formula & space group & system & theory & result \\
\hline
TaMo2 & Fd-3m & - & HSE06 & density of states within about 0.2 eV of the Fermi level 0.622 states/eV per atom; shear modulus (Hill average) 67.13 GPa; Young's modulus (Hill average) 185.3 GPa; elastic constant C11 317.7 GPa; elastic constant C12 227.6 GPa; elastic constant C44 87.70 GPa \\
CuHg$_{2}$GaSe$_{4}$ & I-42m & - & r2SCANh & calculated smallest direct gap 0.454 eV \\
CuAgHgI$_{4}$ & I-4 & - & GFN1-xTB (tight binding) & mean electron mass 0.30 electron masses \\
LiAgAl$_{2}$Se$_{4}$ & I-42m & - & PBEsol & calculated band gap 1.50 eV \\
ZrTiAs & I4/mmm & under 5 GPa & r²SCAN & change in volume -3.200 % \\
LuAl$_{3}$O$_{6}$ & R3 & - & PBEsol & elastic Debye temperature 654.5 K \\
ZrTi3Pb2O4 & Amm2 & - & r²SCAN & volume 15.4 Å³ per atom \\
dizirconium silicide (Zr$_{2}$Si) & P-62m & - & HSE06 & density of states within about 0.2 eV of the Fermi level 0.416 states/eV per atom \\
HfTiCu & I4mm & - & PET-OMat-S (machine-learned potential) & lowest optical phonon at the zone centre (negative if imaginary) 133.1 cm⁻¹ \\
SrYPt$_{2}$ & Amm2 & - & PET-MAD-S 1.6 (machine-learned potential) & volume 24.0 Å³ per atom \\
zirconium germanate (ZrGeO$_{4}$) & Cmmm & - & WC & energy of formation -2.53 eV per atom \\
CdSn$_{3}$Te$_{4}$ & P4/mmm & - & HSE06 & lowest optical phonon at the zone centre (negative if imaginary) -28.37 cm⁻¹ \\
KCuO & I4/mmm & +3% biaxial strain parallel to (001), zero out-of-plane strain & vdW-DF-cx & calculated smallest direct gap 1.167 eV \\
CsRbTeF$_{6}$ & P3 & -1% isotropic strain within the (0001) plane & PBEsol & volume 18.6 Å³ per atom \\
indium tantalate (InTaO$_{4}$) & C2/m & uniaxially strained by +1.5% along [010] & r2SCAN+D3(BJ) & energy relative to the unstrained cell 2.302 meV/atom; uniaxial stress, positive in tension 3.464 GPa \\
MoPdGeSi & Pmn21 & - & r²SCAN & volume 15.2 Å³ per atom \\